Formula & Symmetry & Method & Formation energy per atom [eV/atom] \\
\hline
KAg2PS4 & I-42m & DFT (r2SCAN) & -0.59 \\